Calculated properties

According to LDA against the same mixture relaxed again, Ir1 Si1 Y1 (Pnma) (compare: mixture) has an E(compound) − E(competing-phase mixture) in DFT-LDA of -38 meV atom⁻¹.
At the LDA against the same mixture relaxed again level, Hf1 In4 Lu15 N20 (R3m) (compare: mixture) shows an E(compound) − E(competing-phase mixture) in DFT-LDA of 36 meV atom⁻¹.
According to LDA against the same mixture relaxed again, Au3 Cu1 Ta8 (Pmmm) (compare: mixture) has an E(compound) − E(competing-phase mixture) in DFT-LDA of 24 meV atom⁻¹.
According to LDA against the same mixture relaxed again, Ti2GaSnC (R3m) (compare: mixture) has an E(compound) − E(competing-phase mixture) in DFT-LDA of 21 meV atom⁻¹.
According to LDA against the same mixture relaxed again, AlB2-type tantalum diboride (P6/mmm) (compare: mixture) has an E(compound) − E(competing-phase mixture) in DFT-LDA of 29 meV atom⁻¹.
According to LDA against the same mixture relaxed again, Pt3Sn2 (Cmcm) (compare: mixture) has an E(compound) − E(competing-phase mixture) in DFT-LDA of 39 meV atom⁻¹.
At the LDA against the same mixture relaxed again level, Bi1 O12 Ta3 Zn2 (P-42_1m) (compare: mixture) shows an E(compound) − E(competing-phase mixture) in DFT-LDA of 46 meV atom⁻¹.
At the LDA against the same mixture relaxed again level, Ti5Ta3N8 (Im-3m) (compare: mixture) shows an E(compound) − E(competing-phase mixture) in DFT-LDA of 73 meV atom⁻¹.
At the LDA against the same mixture relaxed again level, Lu14 O47 Si14 (Cm) (compare: mixture) shows an E(compound) − E(competing-phase mixture) in DFT-LDA of 37 meV atom⁻¹.
According to LDA against the same mixture relaxed again, Cr2 F8 Sn1 (P-1) (compare: mixture) has an E(compound) − E(competing-phase mixture) in DFT-LDA of 11 meV atom⁻¹.
According to LDA against the same mixture relaxed again, K2BeSiS4 (P2/c) (compare: mixture) has an E(compound) − E(competing-phase mixture) in DFT-LDA of 18 meV atom⁻¹.
At the LDA against the same mixture relaxed again level, Hg1 K2 Pb1 S4 (I-42m) (compare: mixture) shows an E(compound) − E(competing-phase mixture) in DFT-LDA of 90 meV atom⁻¹.
According to LDA against the same mixture relaxed again, C1 Ru3 Ta1 (Pm-3m) (compare: mixture) has an E(compound) − E(competing-phase mixture) in DFT-LDA of 193 meV atom⁻¹.
According to LDA against the same mixture relaxed again, L21 Fe2TiAl (compare: mixture) has an E(compound) − E(competing-phase mixture) in DFT-LDA of -173 meV atom⁻¹.
According to LDA against the same mixture relaxed again, NiThN2 (I4/mcm) (compare: mixture) has an E(compound) − E(competing-phase mixture) in DFT-LDA of 0.0 meV atom⁻¹.
According to LDA against the same mixture relaxed again, Ca3 Mg1 Se4 (Pm-3m) (compare: mixture) has an E(compound) − E(competing-phase mixture) in DFT-LDA of 38 meV atom⁻¹.
At the LDA against the same mixture relaxed again level, Ca1 S2 Sc1 (R-3m) (compare: mixture) shows an E(compound) − E(competing-phase mixture) in DFT-LDA of 34 meV atom⁻¹.
According to LDA against the same mixture, Ge13 Ru4 Sm3 (Pm-3n) (compare: mixture) has an E(compound) − E(competing-phase mixture) in DFT-LDA of 8 meV atom⁻¹.
According to LDA against the same mixture relaxed again, Ge7 Ir2 Pt1 (I4/mmm) (compare: mixture) has an E(compound) − E(competing-phase mixture) in DFT-LDA of 7 meV atom⁻¹.
According to LDA against the same mixture relaxed again, Au1 K3 (Cmcm) (compare: mixture) has an E(compound) − E(competing-phase mixture) in DFT-LDA of 12 meV atom⁻¹.
At the LDA against the same mixture relaxed again level, C8 Nb3 Y6 (P-31m) (compare: mixture) shows an E(compound) − E(competing-phase mixture) in DFT-LDA of 67 meV atom⁻¹.